{"formula": "hcp Au (0001)", "case": "17.0 Å thick film", "xc": "DFT (LDA)", "remark": "doubtful: the k-mesh, or the interpolation on it, may be too coarse", "work function [eV]": 5.53, "lab value": "Au (phase not stated): work function 5.1 eV (typical value, very clean surface)"}